Calculated properties

formula, space group, case, theory, remark, calculated band gap [eV], observed
monoclinic Ag7Au, "C2/m, No. 12", -, hybrid DFT (HSE06), -, 0.0, -
tetragonal Pb6Hg2TeSSe6, "I4mm, No. 107", -, hybrid DFT (HSE06), -, 0.0, -
hexagonal Ba3As2Sb, "P-62m, No. 189", -1.2% biaxial strain in the (10-10) plane, GW (G0W0@r2SCAN), -, 1.1, -
rhombohedral Pb2Se3, "R-3c, No. 167", -1% biaxial strain in the (0001) plane, DFT (LDA), -, 0.0, -
orthorhombic CTe2 (carbon ditelluride), "Pnma, No. 62", -, PBEsol+D3(BJ), -, 0.0, -
orthorhombic CaZn2O3, "Immm, No. 71", -, hybrid DFT (HSE06), -, 3.0, -
rutile HfO2, P42/mnm, -, GW (G0W0@PBEsol), -, 5.7, HfO2 (amorphous): band gap 5.7 eV (electron energy loss spectroscopy)
tetragonal MnAl (manganese aluminum), "P4/mmm, No. 123", "-2.25% uniaxial strain along [001], other dimensions held", PBEsol+DMFT, -, 0.0, -
rhombohedral CO2 (carbon dioxide), "R-3c, No. 167", -, RS-DDH, -, 11.7, -
orthorhombic Ca4Ir2RhPtN4, "Fmmm, No. 69", -, DFT (r2SCAN), -, 0.0, -
tetragonal Li3NbO4 (lithium orthoniobate), "I4/mmm, No. 139", -, DFT (LDA), -, 1.1, -
orthorhombic Ni2Co5Cu, "Cmmm, No. 65", -, hybrid DFT (HSE06), -, 0.0, -
FePtAs6, C2/m, -, DFT-PBEsol, -, 0.0, -
Eu2Pt, Fm-3m, -, DFT-PBEsol, -, 0.0, -
YAuPd4, F-43m, -, PBEsol+U, -, 0.0, -
tetragonal Ca3NdPd4, "P4/mmm, No. 123", -, DFT-PBEsol, -, 0.0, -
tetragonal strontium hafnate, -, -1.5% uniaxial strain along [110], r2SCAN0, -, 6.8, "unstrained SrHfO3 (cubic perovskite, Pm-3m): band gap 6.1 eV"
cubic NbC (niobium carbide), "F-43m, No. 216", -, hybrid DFT (HSE06), -, 0.0, "NbC (NaCl type, Fm-3m): band gap 0 eV (a metal, no gap)"
cubic TiFeSi2, "Fm-3m, No. 225", on the lattice of MnFeSi2, PBEsol+DMFT, -, 0.0, -
α-UH2O4, -, -, DSH, -, 6.0, -
monoclinic CaPbHgO2Cl2, "Cm, No. 8", -, DD-RSH-CAM, -, 4.9, -
TaNb3Pt4Si4, Pm, -, MS0, -, 0.0, -
tetragonal CrBO4, "I-4, No. 82", -, DFT-PBEsol, doubtful: the gap is so narrow that the bands may be crossed or inverted, 0.0, -
trigonal HfSn2SSe5, "P3m1, No. 156", -0.75% uniaxial strain along [1-100], HSE06+D3, -, 1.3, -